Simulation summary

## Si migration along the Si⁰-Si²⁺-O path at the Si(110)/SiO2 interface under -0.1% strain (model D, entry 25, Si-Si bond length 2.35 Å, Si-O-Si bond angle 134°)
HSE06 (VASP, on a learned potential's structure, mesh: 2) results
energy of formation relative to the atom in the silicon crystal: 2.70 eV